First-principles data

Within RPBE//rev-vdW-DF2, an adlayer of CoCp on Si-terminated CoSi2(111) (1.49 nm² cell) (remark: not checked against measurements) is found to have an adsorbate formation energy averaged over the layer, 0.7 nm⁻², with chemical potentials set by Co(s), CH4(g) and H2(g) of 5.30 eV, an adsorbate formation energy averaged over the layer, 1.3 nm⁻², with chemical potentials set by Co(s), CH4(g) and H2(g) of 5.40 eV, an adsorbate formation energy averaged over the layer, 2.0 nm⁻², with chemical potentials set by Co(s), CH4(g) and H2(g) of 5.51 eV, an adsorbate formation energy averaged over the layer, 2.7 nm⁻², with chemical potentials set by Co(s), CH4(g) and H2(g) of 5.66 eV, an adsorbate formation energy averaged over the layer, 3.4 nm⁻², with chemical potentials set by Co(s), CH4(g) and H2(g) of 6.37 eV and an adsorbate formation energy averaged over the layer, 4.0 nm⁻², with chemical potentials set by Co(s), CH4(g) and H2(g) of 6.81 eV.

A carbon atom occupying an oxygen lattice site in monoclinic HfO2 (3-coordinate O site, mean O–Hf bond length 2.08 Å, spin-only moments 0 μB (charge +6) and 1 μB (charge +5)) was studied in DD-r²SCAN (remark: it has rearranged away from the named sites; one charge is never the lowest (negative U); an unsure charge correction; such values missed their lab check), where its vertical transition energy for radiative electron capture, initial charge state +6 equals 1.72 eV and its vertical photoionization energy for electron emission from charge state +5 equals 5.78 eV.

Within r²SCAN ΔSCF on r²SCAN+rVV10 geometries, a C atom (in C4H13N2Zr; bonded to 3 H and N; C-N 1.44 Å) of the adsorbed product of the step O-Zr(NMe2)3* → O-ZrH(NMe2)2* + MeN=CH2 (earlier: Zr(NMe2)4 binds at O-H and loses NMe2 as HNMe2) on (101) surface of α-cristobalite SiO2 with a single-silanol density of 4.9 nm⁻² (0.61 nm⁻² coverage) (remark: its lab check passed, but had no case like this; the product may have lower forms) is found to have a binding energy E_b of the carbon 1s level with respect to the vacuum level of the surface without adsorbates (calibrated to one measured line) of 291.44 eV.

TaMo2B2 (P4/mbm) (at the r2SCAN equilibrium geometry) was studied in DFT-PBEsol, where its product of bulk resistivity and electron mean free path for current along a, with constant mean free path equals 9.64 ×10⁻¹⁶ Ω m², its ρλ along the c axis at constant λ equals 10.9 ×10⁻¹⁶ Ω m² and its ρ×λ figure of merit (constant mean free path, from the isotropic average of the conductivity tensor) equals 10.0 ×10⁻¹⁶ Ω m².

LuCoC2 (Amm2) (r2SCAN structure, axes a < b < c) was studied in r²SCAN + SOC, where its ballistic conductance per unit area across the (111) plane equals 0.383 ×10¹⁵ S/m².

Within DFT (r2SCAN), a Zn atom (bonded to 4 O; 3.29 Å from the defect) at interstitial H (charge -1; as a hydroxyl; nearest metals Ga at 2.4 Å, Zn at 2.5 Å, Zn at 2.6 Å, Ga at 2.8 Å and Ga at 3.0 Å) in amorphous In-Ga-Zn oxide (In:Ga:Zn = 1:1:4) (remark: such values missed their lab check; a learned potential made the glass; it may ionize in a larger cell; metals trap two of the electrons, and in HSE06 such forms are almost never as stable as charge +1) is found to have a C_Q(⁶⁷Zn) of 13.9 MHz and an EFG asymmetry parameter η of 0.74.

Within RPBE + defect scattering theory, an antimony atom occupying a molybdenum lattice site in MoSi2 (I4/mmm) (remark: not checked against measurements; only the initial slope, as a whole at.% may add far less; may not be converged with the cell's size) is found to have an isotropic average of the dilute-limit defect resistivity per at.% of 503 μΩ cm per at.%.

an N vacancy near the interface, SiO2 on Si3N4 (2.4 Å from interface 2 in a-Si3N4, coordinated by 3 Si) was studied in hybrid DFT (HSE06) (remark: one site in one model), where its total spin magnetization in charge state 0 equals 1 μB, its d(Si–Si), shortest across the vacancy in the 0 charge state equals 2.51 Å and its Hirshfeld spin moment of the Si atom carrying the most spin, charge state 0 equals 0.29 μB.

Within transition-state theory on RPBE with r²SCAN+rVV10's prefactor, an adsorbed Cu monomer at a type-B step (triangular microfacet) on Al(111) (remark: the same calculation in r2SCAN+rVV10 missed its lab check on barriers) is found to have a downhill hop rate across the step edge, per path, 25 °C of 8.6e+07 s⁻¹, a downhill hop rate across the step edge, per path, 100 °C of 6.9e+08 s⁻¹, a downhill hop rate across the step edge, per path, 250 °C of 7.4e+09 s⁻¹ and a downhill hop rate across the step edge, per path, 400 °C of 2.8e+10 s⁻¹.

Within HSE06 on r²SCAN geometries, ZnO (P63mc) with Ge on 2.78% of the Zn sites (1.2×10²¹ cm⁻³) (periodic array of neutral dopants, at the undoped r2SCAN lattice, no spin-orbit coupling) (remark: this method missed its lab check) is found to have a m_opt,∥c (undoped host, RBA, matched electron concentration) of 0.520 m0 and an optical effective mass normal to c of the undoped host at the same electron density in the rigid-band approximation of 0.540 m0.

Within ωB97X-D3(BJ), gaseous NbF4Cl (name: chlorotetrafluoroniobium) is found to have a largest angle subtended at Nb by two F atoms of 170 degrees.

ZnEt2 adsorbed on bare Cu(111) (coverage 0.67 per nm², intact) was studied in r²SCAN+rVV10 (remark: this method missed its lab check; at best metastable, as a reacted form is lower in r2SCAN+rVV10), where its E_ads (negative for stable adsorption) equals -1.19 eV.

An ordered monolayer of the sulfonic acid C10H5F17O3S (R-SO3H → RSO3* + ½ H2, R = 1H,1H,2H,2H-perfluorodecyl) on bare W(110) surface (coverage 3.54 molecules nm⁻², 1 per surface cell) was studied in optB88-vdW on rev-vdW-DF2 geometries (remark: not checked against measurements; noisy by about 0.05 eV), where its surface work function prior to functionalisation equals 5.06 eV.

H_i defect in amorphous In-Ga-Zn oxide, cation ratio In:Ga:Zn = 1:4:1 (averaged across sites) was studied in HSE06 (relaxed in HSE06) (remark: a learned potential made the glass; not checked against measurements; in r2SCAN it would probably ionise first at some sites; a larger cell would probably lower r2SCAN's barrier at some sites), where its lowest activation energy for one-step transfer of H from metal to oxygen forming OH, charge -1 equals 1.23 eV.

Within DFT-PBEsol, Hf0.5Zr0.5O2:Ce (6.25 cat%) in the monoclinic P21/c phase (epitaxially strained to the (001) plane of the polar phase at +3% biaxial strain, in its own lowest-energy orientation, single Hf15Zr15Ce2O64 SQS) (remark: not checked against measurements) is found to have an average low-frequency dielectric constant at constant strain of 20.7, a static relative permittivity perpendicular to the film, strain fixed, long and twofold axes in-plane of 22.9, an ε_∞ (mean) of 5.26, a lowest principal low-frequency permittivity at constant strain, electronic plus ionic of 17.8, an intermediate principal clamped static permittivity ε^S of 21.4 and a highest principal static relative permittivity at constant strain of 22.9.

Ruthenium in an interstitial position in alpha-Al2O3 (R-3c) (N↑ − N↓ equivalent to 1 μB at q = +3 and 0 μB at q = +2, higher-lying local minimum at q = +3) was studied in DFT (r2SCAN) (remark: such barriers missed their lab check, and real ones can be far lower), where its height of the crossing point above the initial-state minimum in the configuration coordinate diagram, hole capture at q = +2 equals 0.00 eV and its E_b (Marcus), hole capture, q = +2 equals 0.00 eV.